With r²SCAN+D3(BJ), we obtain for Bi₂Sc₂Sb₂S₉ (Cm) an orientationally averaged effective hole mass (harmonic average) of 0.523 m_e.
Calculations on pyrochlore V₂Y₂O₇ (P = 1.5 GPa) with DFT-r2SCAN yield an atomic volume of 11.3 Å³/atom.
Calculations on TaZrMg₂N₄ (Cmmm) with DFT-HSE06 (remark: doubtful: it includes the strain energy of another functional's geometry) yield a ΔE relative to the P2/m configuration of -29.92 meV/atom.
With BEEF-vdW, we obtain for Sb₉Se₄S₂ (P1̄) a N(E) within ~0.4 eV of E_F of 0.337 states/eV per atom.
With mBEEF, we obtain for RuCaO₄ (I4₁/amd) (remark: doubtful: it includes the strain energy of another functional's geometry) an enthalpy of formation of -1.89 eV per atom.
With DFT-PBEsol, we obtain for W₆NbTa (P4/mmm) ((001) biaxial strain, ε = +2%) an atomic volume of 16.4 Å³/atom.
With PET-OMat-S (machine-learned potential), we obtain for LaCu4Sn2 (I4/mcm) (on the lattice of SrCu4Sn2) a c44 of 30.44 GPa, a Hill-averaged Poisson ratio of 0.308, a longitudinal wave velocity of the polycrystalline aggregate of 4.007 km s⁻¹, a polycrystalline transverse sound velocity of 2.111 km s⁻¹ and an elastic-constant Debye temperature T_D of 263.9 K.
Calculations on Ti₂LaBaO₆ (P4/mmm) (P = 5 GPa) with DFT-r2SCAN yield a volume change of -2.488 %.
With MS-PBEl, we obtain for Co₆WTa (Pmm2) ((001) biaxial strain, ε = +2%) a N(E) within ~0.2 eV of E_F of 0.594 states/eV per atom, a spin polarization ratio near the Fermi energy of -2.71 % and a largest local magnetic moment (spin contribution) of 1.219 μ_B.
Calculations on Rh₅NiMo₄Mg₂ (I4/mmm) ((001) biaxial strain, ε_∥ = +2%, ε_⊥ = 0) with DFT-PBEsol yield a N(E) within ~0.4 eV of E_F of 0.732 states/eV per atom and a mean in-plane stress σ_∥ (positive = tensile) of 8.987 GPa.
With vdW-DF2, we obtain for AgBGeS₄ (I4̄) a median optical transition energy of 4.354 eV.
Calculations on In₂YNaBr₆ (R3) with DFT-r2SCAN yield a B_0 of 16 GPa.